{"formula": "AlIr2Ge2", "sg": "P-3m1", "xc": "r2SCAN", "density [g/cm³]": 11.67, "energy above competing phases [meV/atom]": 173, "cohesive energy [eV/atom]": 5.51, "states at Fermi level [per eV per atom]": 0.20}
{"formula": "HgCaO2", "sg": "R-3m", "xc": "r2SCAN", "density [g/cm³]": 6.56, "energy above competing phases [meV/atom]": -110, "cohesive energy [eV/atom]": 3.98}
{"formula": "Ba3K3AsP2", "sg": "Cmcm", "xc": "r²SCAN+rVV10", "density [g/cm³]": 3.90, "energy above competing phases [meV/atom]": -14, "cohesive energy [eV/atom]": 3.12}
{"formula": "Be3Pt2Se5", "sg": "I-4m2", "xc": "r2SCAN", "density [g/cm³]": 7.11, "energy above competing phases [meV/atom]": 31, "cohesive energy [eV/atom]": 4.24}
{"formula": "AgCsF4", "sg": "I-4m2", "xc": "r2SCAN", "density [g/cm³]": 3.20, "energy above competing phases [meV/atom]": 87, "cohesive energy [eV/atom]": 3.02}
{"formula": "Nb2PTe2", "sg": "R-3m", "xc": "r²SCAN+rVV10", "density [g/cm³]": 6.77, "energy above competing phases [meV/atom]": 42, "cohesive energy [eV/atom]": 5.16, "states at Fermi level [per eV per atom]": 0.41}
{"formula": "MoPo2Se2", "sg": "P-6m2", "xc": "r²SCAN+rVV10", "density [g/cm³]": 8.32, "energy above competing phases [meV/atom]": 141, "cohesive energy [eV/atom]": 3.58, "states at Fermi level [per eV per atom]": 0.35}
{"formula": "Al2Be3Na2F14", "sg": "P1", "xc": "r²SCAN+rVV10", "density [g/cm³]": 2.48, "energy above competing phases [meV/atom]": 63, "cohesive energy [eV/atom]": 5.14}
{"formula": "W2O9B2", "sg": "Pc", "xc": "r2SCAN", "density [g/cm³]": 4.64, "cohesive energy [eV/atom]": 6.51}
{"formula": "Ni2ZrSi2", "sg": "I4/mmm", "xc": "PBEsol", "density [g/cm³]": 6.56, "states at Fermi level [per eV per atom]": 0.54}
{"formula": "Y4N2S3", "sg": "C2/m", "xc": "r2SCAN", "density [g/cm³]": 4.17, "energy above competing phases [meV/atom]": -22, "cohesive energy [eV/atom]": 6.12}
{"formula": "IrCaP", "sg": "P213", "xc": "r2SCAN", "density [g/cm³]": 7.40, "energy above competing phases [meV/atom]": -92, "cohesive energy [eV/atom]": 5.33, "states at Fermi level [per eV per atom]": 0.19}
{"formula": "PdRb2C2", "sg": "P-3m1", "xc": "r2SCAN", "density [g/cm³]": 3.78, "energy above competing phases [meV/atom]": -7, "cohesive energy [eV/atom]": 4.21}
{"formula": "Cs2HF2Br", "sg": "P4/mmm", "xc": "r²SCAN+rVV10", "density [g/cm³]": 4.21, "cohesive energy [eV/atom]": 3.49}
{"formula": "TlNaRb2I6", "sg": "Fm-3m", "xc": "r²SCAN+rVV10", "density [g/cm³]": 4.44, "energy above competing phases [meV/atom]": 96, "cohesive energy [eV/atom]": 2.43}
{"formula": "AlCuCl4", "sg": "P-42c", "xc": "r²SCAN+D4", "density [g/cm³]": 2.71}
{"formula": "PdTe", "sg": "P63/mmc", "xc": "PBEsol", "density [g/cm³]": 9.29, "states at Fermi level [per eV per atom]": 0.52, "experiment": "PdTe (kotulskite, nickeline type, P63/mmc): density 9.18 g/cm³"}
{"formula": "TaPbSe2", "sg": "P-6m2", "xc": "r2SCAN", "density [g/cm³]": 9.25, "energy above competing phases [meV/atom]": -19, "cohesive energy [eV/atom]": 4.72, "states at Fermi level [per eV per atom]": 0.44}
{"formula": "SnPdNa", "sg": "Pnma", "xc": "r2SCAN", "density [g/cm³]": 6.31, "energy above competing phases [meV/atom]": 17, "cohesive energy [eV/atom]": 3.23, "states at Fermi level [per eV per atom]": 0.44}
{"formula": "LiSbO3", "sg": "Pnna", "xc": "r2SCAN", "density [g/cm³]": 5.42, "energy above competing phases [meV/atom]": -51, "cohesive energy [eV/atom]": 4.38}
{"formula": "MoHfC2", "sg": "R-3m", "xc": "r2SCAN", "density [g/cm³]": 10.99, "energy above competing phases [meV/atom]": 102, "cohesive energy [eV/atom]": 7.33, "states at Fermi level [per eV per atom]": 0.31}
{"formula": "TcTlO4", "sg": "P21/c", "xc": "r²SCAN+rVV10", "density [g/cm³]": 6.05, "energy above competing phases [meV/atom]": -126, "cohesive energy [eV/atom]": 4.87}
{"formula": "delafossite PdCoO2", "sg": "R-3m", "xc": "r2SCAN", "density [g/cm³]": 8.01, "energy above competing phases [meV/atom]": -79, "cohesive energy [eV/atom]": 4.70, "states at Fermi level [per eV per atom]": 0.12}
{"formula": "PbHg2Ra2", "sg": "Immm", "xc": "r²SCAN+rVV10", "density [g/cm³]": 9.69, "energy above competing phases [meV/atom]": 59, "cohesive energy [eV/atom]": 2.12, "states at Fermi level [per eV per atom]": 0.67}
{"formula": "rhombohedral Sn2K2O3", "xc": "r²SCAN+rVV10", "density [g/cm³]": 4.16, "energy above competing phases [meV/atom]": 8, "cohesive energy [eV/atom]": 4.10, "experiment": "density 3.98 g/cm³ (rhombohedral)"}
{"formula": "TiLiON", "sg": "Pmmn", "xc": "r2SCAN", "density [g/cm³]": 3.17, "energy above competing phases [meV/atom]": -14, "cohesive energy [eV/atom]": 5.72}
{"formula": "PdCs2Cl2F2", "sg": "Cmmm", "xc": "r²SCAN+rVV10", "density [g/cm³]": 4.21, "energy above competing phases [meV/atom]": 2, "cohesive energy [eV/atom]": 3.54}
{"formula": "AuRhTh2", "sg": "P21/m", "xc": "r2SCAN", "density [g/cm³]": 12.72, "energy above competing phases [meV/atom]": 5, "cohesive energy [eV/atom]": 6.02, "states at Fermi level [per eV per atom]": 0.83}
{"formula": "Co2CaGe2", "sg": "I4/mmm", "xc": "PBE", "density [g/cm³]": 6.16, "energy above competing phases [meV/atom]": -52, "cohesive energy [eV/atom]": 4.35, "states at Fermi level [per eV per atom]": 0.42}
{"formula": "HgBaAs", "sg": "P-6m2", "xc": "LDA", "density [g/cm³]": 8.13, "states at Fermi level [per eV per atom]": 1.14}
{"formula": "BaAg2SiSe4", "sg": "I-42m", "xc": "r²SCAN+rVV10", "density [g/cm³]": 5.63, "energy above competing phases [meV/atom]": -10, "cohesive energy [eV/atom]": 3.94, "experiment": "density 5.631 g/cm³ (tetragonal, calculated from X-ray cell)"}
{"formula": "Y2CI", "sg": "P63/mmc", "xc": "r2SCAN", "density [g/cm³]": 5.79, "energy above competing phases [meV/atom]": -26, "cohesive energy [eV/atom]": 5.21, "states at Fermi level [per eV per atom]": 0.57}